Calculations on magnesium selenide [P6̄2m, no. 189] with DFT-r2SCAN yield a volume per atom of 27 Å³ per atom.
Calculations on wurtzite-derived manganese germanium nitride with DFT-HSE06 yield a calculated minimum vertical gap between the valence and conduction bands of 3.18 eV.
With r²SCAN+U, we obtain for NiV₂Cl₆ [C2/m, no. 12] an E_f of -1.4 eV atom⁻¹.
With r²SCAN+U+rVV10, we obtain for LiCr5Si8O24 [P-1] a shear elastic modulus of 33 GPa and a modulus of elasticity of 83 GPa.
With r²SCAN+U, we obtain for BaV₃(PO₄)₂F₂ [C2, no. 5] a magnetic moment per atom of 0.0 μB/atom.
With DFT-r2SCAN, we obtain for GeNb₂O₅ [Pmmm, no. 47] a calculated band gap Eg of 0.0 eV.
Calculations on CdZn4O5 [Pna21] with DFT-r2SCAN yield a crystallographic density Dx of 5.99 g/cc, an energy relative to competing phases of 19 meV/atom and a cohesive energy Ec of 3.66 eV atom⁻¹.
Calculations on La₂WO₅(O₂) [C2/c, no. 15] with r²SCAN+rVV10 yield a magnetic moment per atom of 0.0 μB/atom.